MoGeSi [P4/mmm] by r²SCAN → ΔEf -0.26 eV/atom
(10-10)-oriented Fe5Si surface [P-3m1], thickness t = 10.2 Å by EV93 → total magnetic moment per atom 1.88 μB per atom
(10-10)-oriented Mg2In7 surface [P-31m], thickness t = 10.3 Å by r²SCAN → work function φ 3.69 eV
Ca2NiSn2 [C2/m], neutral vacant Ni site (Va_Ni), 30-atom cell, chemical potentials of the pure elements by GGA-PBEsol → energy of formation 1.00 eV
Y2PTe [R-3m] by MACE-MPA-0 (machine-learned potential) → ΔEf -1.60 eV/atom
CaPd2PAs [I4mm] by r²SCAN → a-axis lattice constant 4.215 Å, unit cell dimension c 10.00 Å
Cd5ZnS2Te4 [P1], Sb substituting for Te (site 3 of 4), 1 in 8 by optB88-vdW (remark: doubtful: it includes the strain energy of another functional's geometry) → ΔE_sub 1.46 eV
Ti3Se5 [P-1], neutral vacant Se site (Va_Se) (site 4 of 5), simulation box of 32 atoms by DFT-LDA → density of electronic states g(E) within roughly 0.4 eV on either side of the Fermi level 0.784 states/eV per atom